With DD-PBE0 on HSE06 geometries, we obtain for titanium at the indium position paired with nitrogen at the oxygen position in cubic indium oxide (charge +1, spin 1/2, on the In site with 6 O at a mean 2.19 Å, about C1 symmetry, nucleus: In with 5 O at 2.09 to 2.20 Å and 1 N at 2.50 Å, 2.5 Å from the atom with the most spin) (remark: this charge is never the stable one) an indium-115 quadrupole coupling constant eQV_zz/h of -105 MHz and an atomic spin population (Voronoi partitioning) of 0.009 electrons. With DD-PBE0 on HSE06 geometries, we obtain for rhenium at the gallium position in monoclinic IGZO (InGaZnO4) (P2/m) (Ga and Zn ordered in rows, charge +2, spin 1, about Cs symmetry, nucleus: In with 6 O at 2.15 to 2.31 Å, 3.69 Å from the atom with the most spin) an indium-115 quadrupole coupling constant eQV_zz/h of 219 MHz and an atomic spin population (Voronoi partitioning) of 0.005 electrons.